Computed values

formula	space group	case	theory	result
VTlSiO5	No. 152	-	a learned potential, on slabs that it relaxed and DFT didn't	mean surface energy of the equilibrium shape, from slabs that a learned potential relaxed and DFT didn't 0.35 J/m²; share of the equilibrium shape on its main form of face, from slabs that a learned potential relaxed and DFT didn't 87 %; flatness of the equilibrium shape, from slabs that a learned potential relaxed and DFT didn't 1; elongation of the equilibrium shape, from slabs that a learned potential relaxed and DFT didn't 4.04; sphericity of the equilibrium shape, from slabs that a learned potential relaxed and DFT didn't 0.73
Mg2BaSb2	No. 164	-	HSE06 hybrid DFT	calculated band gap 1.36 eV
CoHfSi	No. 62	-	r2SCAN meta-GGA	largest atomic moment 0.81 μB; magnetisation 0.22 T; size of the spin polarisation at Fermi level 16 %; lead of parallel spins over the best other order 16 meV per magnetic atom
Bi7Pt2Ba3	No. 10	-	r²SCAN+rVV10	shear modulus 15 GPa; Young's modulus 40 GPa
TaHS2	No. 194	-	r²SCAN+rVV10	formation energy -1.01 eV/atom
dicalcium diarsenate	No. 14	-	r2SCAN meta-GGA	volume 13.5 Å³/atom
hafnium germanate	No. 141	-	r2SCAN meta-GGA	hole self-trapping energy 0.54 eV; depth of the self-trapped hole's level 1.68 eV
beryllium molybdate	No. 82	-	r²SCANh	calculated least direct gap 5.55 eV; density 2.46 g/cm³; energy above competing phases 9 meV/atom
OsSbS	No. 43	treated as non-magnetic	r²SCAN+rVV10	formation energy -0.32 eV/atom
Al7LiO2N6	No. 10	-	DFT (PBEsol)	formation energy -1.78 eV/atom
Zr12Si8SeS3(001) slab	No. 2	slab: large	BEEF-vdW, on RPBE's structures	adsorption energy of O by BEEF-vdW -0.39 eV
HgMgAgTlSe4(102) slab	No. 82	-	r2SCAN meta-GGA	surface energy 0.32 J/m2
Ti3CuN2	No. 194	-	r²SCAN, with faces that a learned potential relaxed and DFT didn't	formation energy of a 5 nm particle, from slabs that a learned potential relaxed and DFT didn't -1.112 eV per atom
NiSr2O3(001) slab	No. 131	treated as non-magnetic	r2SCAN meta-GGA	ionization energy 2.27 eV
stannite CdAg2GeSe4	-	-	DFT (PBEsol)	shear modulus 15 GPa; Young's modulus 41 GPa
SrBaTeSe	No. 160	-	the study of doping limits (r²SCAN, against HSE06's band edges)	p-type doping limit above the valence-band top -0.29 eV; n-type doping limit below the conduction-band bottom -1.35 eV; higher doping limit -0.29 eV